With r2SCAN+rVV10, we obtain for In2AlAs3 [Cmc21] a density of 5.10 g/cm³, an energy above competing phases of 6 meV/atom and a cohesive energy of 3.47 eV/atom.

With r2SCAN, we obtain for Cr2ZnN [P63/mmc] a formation energy of -0.4 eV per atom.

With r2SCAN, we obtain for Al6Mn6NbSi8 [No. 5] a shear modulus of 105 GPa and a Young's modulus of 245 GPa.

With r2SCAN, we obtain for Al2Mn5Si3 [No. 99] a calculated band gap of 0.0 eV.